rev-vdW-DF2 predicts that the reaction cymene* + O* → cyclo[C(C(CH3)2)CHCHC(CH3)CHCH]* + OH* on Ru(0001) (cymene: p-cymene) has a carbon-hydrogen distance in the activated complex (bond being broken) of 1.46 Å, a H···O distance in the TS geometry (bond making) of 1.16 Å, a magnitude of the imaginary frequency at the transition state in the rigid-slab approximation of 1217 1/cm, a net Bader charge of the adsorbate at the transition state of -0.98 e and a zero-point energy correction to the forward activation energy of -0.13 eV. r²SCAN+rVV10 predicts that a shorted capacitor of tetragonal (P4mm) BaTiO3 (001) between Ni-ended NiAl(001) electrodes (17 cation planes thick, ending in TiO2, CsCl-type NiAl strained to fit the film, abrupt single-domain model) (remark: not checked against measurements) has an electrode ε<sub>2</sub> (lower principal value, matched to film, tensile +) of -1.8 % and a maximum principal strain of the electrode matched to the film (tensile positive) of -1.8 %.